Computed values

DFT-r2SCAN predicts that CoSn-type PtTl has a net spin moment of 0.00 μB/atom.
r2SCAN+rVV10 predicts that trigonal ScZr<sub>2</sub>Po<sub>3</sub>Te<sub>3</sub> (#162) has an E<sub>form</sub> of -0.95 eV atom⁻¹.
VASP (PBEsol with hybrid band edges) predicts that Mg-doped GaAs (10^17.05 cm⁻³) grown at 800 °C with an anion share of 0.7 has a log10 of the hole concentration in cm⁻³ of 17.02, a compensating charge density (log10 of the value in cm⁻³) of 15.17 and a μ − μ<sub>sat</sub> of -0.716 eV.
DFT-r2SCAN gives hexagonal Au<sub>5</sub>Sn (#189) a calculated density of 16.58 g cm⁻³, a ΔE vs. competing phases of 41 meV atom⁻¹, a cohesive energy (E<sub>coh</sub>) of 3.40 eV atom⁻¹ and a Fermi-level density of states of 0.33 per eV per atom. As measured, Au5Sn (ζ', R32) has a density of 16300 kg/m³.
DFT-r2SCAN gives monoclinic ZnSc<sub>2</sub>Al<sub>2</sub>O<sub>7</sub> (#6) a calculated density of 4.19 g cm⁻³ and a cohesive energy (E<sub>coh</sub>) of 6.28 eV atom⁻¹.
r2SCAN+rVV10 gives hexagonal TlScSe<sub>2</sub> (#194) (no spin) a calculated density of 6.61 g cm⁻³ and a cohesive energy (E<sub>coh</sub>) of 4.45 eV atom⁻¹.
r2SCAN+rVV10 gives the (01-12) surface of Cd3Br2 (P-3m1) (remark: perhaps lowered by a distortion) a surface energy of 0.10 J m⁻².
r2SCAN+U, scaled to measurement gives tetragonal BaZnBr<sub>4</sub> (#88) a Mn²⁺ luminescence energy from r2SCAN+U of 2.34 eV.